Formula & Space group & System & Functional & Remark & Result \\
\hline
MnFeSn & Pnma, orthorhombic & - & DFT (r2SCAN) & - & mean atomic volume 16 Å^3/atom \\
Ge8H19AlCl2N2 & P21 & - & mBJ & - & theoretical E$_g$ 4.3 eV \\
Pt$_5$CoAl$_4$ & P4/mmm, tetragonal & - & DFT (PBEsol) & - & mean atomic volume 14 Å^3/atom \\
MgSc$_2$GeO$_6$ & R3, rhombohedral & - & DFT (PBEsol) & - & mean atomic volume 11 Å^3/atom \\
Fe$_7$Co & R$\bar{3}$m, rhombohedral & - & hybrid DFT (HSE06) & - & mean atomic volume 12 Å^3/atom \\
ZrICl & P-1 & - & rVV10 & - & mean atomic volume 28 Å^3/atom \\
trigonal Zn2PbSrO2S2 & P3m1 & +2.4% uniaxial strain along [11-20] & rev-vdW-DF2 & - & median optical transition energy 5.394 eV; total energy per atom referenced to zero strain 2.554 meV per atom; uniaxial stress σ (positive in tension) 1.811 GPa \\
Pd4AgGa & Cmmm & - & MACE-MPA-0 (machine-learned potential) & - & E$_{form}$ -0.3 eV per atom \\
TaBi$_2$PO$_{10}$ & Fmmm, orthorhombic & at a pressure of 8 GPa & PET-OMat-S (machine-learned potential) & - & mean atomic volume 12 Å^3/atom \\
In3GaAl2Sb6 & Cm & Cm order with 67% unlike pairs & DFT (PBEsol) & - & E$_{form}$ -0.1 eV per atom \\
Zr$_3$AlP & Cmcm, orthorhombic & - & optB86b-vdW & doubtful: it includes the strain energy of another functional's geometry & E$_{form}$ -0.8 eV per atom \\
NaFeP & P4/nmm, tetragonal & - & DFT (r2SCAN) & - & mean atomic volume 16 Å^3/atom \\